Calculated properties

| Crystal | Symmetry | System | Functional | Result |
|---|---|---|---|---|
| In2GaTe2Se | I4mm | V_Te (q = 0) defect (next to 4 Ga and 2 In), periodic cell with 30 atoms | LDA | density of states within about 0.4 eV of the Fermi energy 0.335 states/eV per atom |
| CaLa2Zn | P4mm | (110) face, 7.7 Å thick film | r2SCAN+SOC | calculated band-gap energy 0.00 eV |
| InGa6P5As2 | R3m | - | r2SCAN | calculated largest spacing between adjacent energy levels near the Fermi level 0.867 eV; calculated energy gap between occupied and unoccupied states 0.867 eV |
| Sn5TeSe5 | P-1 | - | optB88-vdW | density of states within about 0.4 eV of the Fermi energy 0.443 states/eV per atom |